When dicarbonyl(cyclopentadienyl)(ethyl)ruthenium adsorbed on amorphous SiO2 with 4.1 OH per nm² (1.45 nm² cell) is calculated with rev-vdW-DF2//r2SCAN+rVV10 (remark: not checked against measurements; one patch of a glass that a learned potential made; the slab has a lower form), the adsorption energy of the intact molecule, negative when bound is -0.96 eV.